| formula | case | functional | remark | result |
|---|---|---|---|---|
| near-interfacial V_O defect with one S atom added, a-SiO₂ on a-InGaZnO₄, model #2 | 1.2 Å into the a-InGaZnO₄ from interface 1 | HSE | one site in one model; a metastable level; the glass itself may hold the carrier; its depth differs with its charge; this method missed its lab check | transition level above valence band of amorphous InGaZnO4 (+2/+1) 2.35 eV |
| an O vacancy with added 2 Cl near the interface of amorphous Al2O3 on amorphous InGaZnO4 | 0.6 Å into the amorphous Al2O3 from interface 1 | HSE | one site in one model; a metastable level; this method missed its lab check | transition level above valence band of amorphous InGaZnO4 (+2/+1) 1.32 eV |
| Si replacing Hf near the interface of an amorphous HfO₂ layer on amorphous InGaZnO₄ | 2.5 Å deep in the a-HfO₂ layer measured from interface 2, bonded to 6 O | r²SCAN | one site in one model; the glass itself may hold the carrier; includes a wider rearrangement of the stack; the same calculation in HSE06 missed its lab check | transition level above valence band of amorphous InGaZnO4 (+2/0) 0.48 eV |